DFT results

* PdPt2 in C2/m: r²SCAN crystal density 18.11 g/cm³, average nearest-neighbor distance 2.767 angstrom, unit-cell parameter a 8.784 angstrom, b lattice parameter 3.938 angstrom, c-axis length 5.549 angstrom, β angle of the conventional unit cell 108.4 °
* tetragonal Cu₄O₅Sn in #87: r²SCAN crystal density 7.005 g/cm³, average nearest-neighbor distance 2.046 angstrom, unit-cell parameter a 7.262 angstrom, c-axis length 4.071 angstrom, Cu-site bond length averaged over the 6 nearest neighbours 2.265 angstrom
* trigonal Al₃As₃B₅Sb₅ in #156: r²SCAN crystal density 4.981 g/cm³, average nearest-neighbor distance 2.274 angstrom, unit-cell parameter a 3.795 angstrom, c-axis length 25.89 angstrom
* rhombohedral C₂CdFeO₆ in #148: r²SCAN crystal density 4.555 g/cm³, average nearest-neighbor distance 1.472 angstrom, unit-cell parameter a 4.813 angstrom, c-axis length 15.71 angstrom, Fe-site bond length averaged over the 6 nearest neighbours 2.123 angstrom
* 5H-BaCrO3 in P-3m1: r²SCAN (remark: not the ground state) crystal density 6.273 g/cm³, average nearest-neighbor distance 2.089 angstrom, unit-cell parameter a 5.621 angstrom, c-axis length 11.48 angstrom, Cr-site bond length averaged over the 6 nearest neighbours 1.936 angstrom
* A15 AuTi₃: r²SCAN crystal density 8.588 g/cm³, average nearest-neighbor distance 2.619 angstrom, unit-cell parameter a 5.088 angstrom, Ti-site bond length averaged over the 14 nearest neighbours 2.956 angstrom [experiment: a = 5.096 Å (A15, X-ray diffraction)]
* orthorhombic NiSc₂Si₄ in #72: r²SCAN crystal density 3.650 g/cm³, average nearest-neighbor distance 2.416 angstrom, unit-cell parameter a 8.244 angstrom, b lattice parameter 10.89 angstrom, c-axis length 5.289 angstrom, average distance from the Si site to its first coordination shell 2.317 angstrom
* trigonal Ga₉In₃N₂ in #164: r²SCAN crystal density 6.531 g/cm³, average nearest-neighbor distance 2.256 angstrom, unit-cell parameter a 6.313 angstrom, c-axis length 7.365 angstrom, average distance from the Ga site to its first coordination shell 2.400 angstrom
* orthorhombic CoHfMnPt in #47: GGA-PBEsol crystal density 14.20 g/cm³, average nearest-neighbor distance 2.661 angstrom, unit-cell parameter a 3.654 angstrom, b lattice parameter 3.870 angstrom, c-axis length 4.032 angstrom, Hf-site bond length averaged over the 12 nearest neighbours 2.725 angstrom
* orthorhombic BiSc₂Se₃Y₂ in #65: r²SCAN crystal density 6.168 g/cm³, average nearest-neighbor distance 2.823 angstrom, unit-cell parameter a 8.129 angstrom, b lattice parameter 11.67 angstrom, c-axis length 4.050 angstrom, Se-site bond length averaged over the 6 nearest neighbours 2.847 angstrom
* rhombohedral Sc₂SnTe₄ in #166: rev-vdW-DF2 crystal density 5.320 g/cm³, average nearest-neighbor distance 2.875 angstrom, unit-cell parameter a 4.153 angstrom, c-axis length 45.09 angstrom, minimum distance from Sn to any other atom 2.984 angstrom
* monoclinic Ag₃BaO₆Pb₂ in #12: r²SCAN crystal density 8.268 g/cm³, average nearest-neighbor distance 2.215 angstrom, unit-cell parameter a 9.499 angstrom, b lattice parameter 5.983 angstrom, c-axis length 6.942 angstrom, β angle of the conventional unit cell 98.53 °
* monoclinic Li₂O₄Rb₂Rh in #12: GGA-PBEsol crystal density 5.148 g/cm³, average nearest-neighbor distance 2.088 angstrom, unit-cell parameter a 11.88 angstrom, b lattice parameter 3.285 angstrom, c-axis length 6.104 angstrom, β angle of the conventional unit cell 107.8 °
* tetragonal Fe₂NiPdPt₂ in #99: GGA-PBEsol crystal density 14.04 g/cm³, average nearest-neighbor distance 2.629 angstrom, unit-cell parameter a 2.678 angstrom, c-axis length 10.99 angstrom, Fe-site bond length averaged over the 12 nearest neighbours 2.655 angstrom
* tetragonal CaFe₂O₄Sr in #139: r²SCAN crystal density 4.874 g/cm³, average nearest-neighbor distance 2.117 angstrom, unit-cell parameter a 5.549 angstrom, c-axis length 6.713 angstrom, Fe-site bond length averaged over the 4 nearest neighbours 1.962 angstrom
* tetragonal silver orthovanadate (Ag₃VO₄) in #121: r²SCAN crystal density 6.002 g/cm³, average nearest-neighbor distance 1.946 angstrom, unit-cell parameter a 4.973 angstrom, c-axis length 9.813 angstrom, V-site bond length averaged over the 4 nearest neighbours 1.723 angstrom
* orthorhombic FePd₄Ta in #65: GGA-PBEsol crystal density 12.76 g/cm³, average nearest-neighbor distance 2.669 angstrom, unit-cell parameter a 3.861 angstrom, b lattice parameter 11.54 angstrom, c-axis length 3.870 angstrom, Ta-site bond length averaged over the 12 nearest neighbours 2.694 angstrom
* orthorhombic Cl₂OZn₂ in #70: GGA-PBEsol crystal density 4.343 g/cm³, average nearest-neighbor distance 2.163 angstrom, unit-cell parameter a 6.379 angstrom, c-axis length 10.55 angstrom, Zn-site bond length averaged over the 2 nearest neighbours 1.976 angstrom
* cubic ClF₃Ta in #221: r²SCAN crystal density 6.842 g/cm³, average nearest-neighbor distance 2.192 angstrom, unit-cell parameter a 4.048 angstrom, Ta-site bond length averaged over the 6 nearest neighbours 2.024 angstrom
* orthorhombic Au₂Ca₂Mg in #71: GGA-PBEsol crystal density 6.960 g/cm³, average nearest-neighbor distance 2.909 angstrom, unit-cell parameter a 4.343 angstrom, b lattice parameter 6.276 angstrom, c-axis length 8.724 angstrom, Au-site bond length averaged over the 3 nearest neighbours 2.793 angstrom
* Ag2SnBi in P3m1: r²SCAN crystal density 9.214 g/cm³, average nearest-neighbor distance 2.861 angstrom, unit-cell parameter a 4.483 angstrom, c-axis length 22.51 angstrom, Ag-site bond length averaged over the 8 nearest neighbours 2.913 angstrom
* monoclinic NaTe₃ in #12: GGA-PBEsol crystal density 4.726 g/cm³, average nearest-neighbor distance 2.956 angstrom, unit-cell parameter a 15.72 angstrom, b lattice parameter 5.770 angstrom, c-axis length 6.288 angstrom, β angle of the conventional unit cell 90.25 °
* tetragonal FeMnNi₅Pt in #123: GGA-PBEsol crystal density 10.89 g/cm³, average nearest-neighbor distance 2.503 angstrom, unit-cell parameter a 3.587 angstrom, c-axis length 7.103 angstrom, Pt-site bond length averaged over the 12 nearest neighbours 2.550 angstrom
* trigonal carbon diselenide (CSe₂) in #164: r²SCAN+rVV10 crystal density 5.604 g/cm³, average nearest-neighbor distance 2.250 angstrom, unit-cell parameter a 3.086 angstrom, c-axis length 6.107 angstrom, minimum distance from C to any other atom 2.250 angstrom